Calculated properties

MVS gives iron tetranitride(110) surface in P-1 (film thickness 7.1 Å) a magnetic moment of 0.60 μB/atom.
DFT (PBEsol) predicts that Ca4MnCu5Ni2As8 in I-42m has a magnetic moment of 0.13 μB/atom.
r2SCAN+rVV10 gives Fe2HfF8(110) surface in I-42m (film thickness 7.0 Å) a magnetic moment of 0.73 μB/atom.
rVV10 predicts that a two-dimensional (2D) nanosheet of VMn3Te8 in R-3m (layer count 1) has a magnetic moment of 0.82 μB/atom.
HSE06 hybrid DFT gives the (110) surface of rutile VO2 in P42/mnm (6.4 Å film) a magnetic moment of 0.33 μB/atom.
HSE06 hybrid DFT gives Ru2CoCu(11-20) surface in P-6m2 (film thickness 3.9 Å) a magnetic moment of 1.21 μB/atom.
r2SCAN meta-GGA predicts that CsUTiTe5 in Pmma has a magnetic moment of 0.27 μB/atom.
r2SCAN+D3(BJ)-ATM gives TiTaO4(010) surface in P2/c (film thickness 5.6 Å) a magnetic moment of 0.17 μB/atom.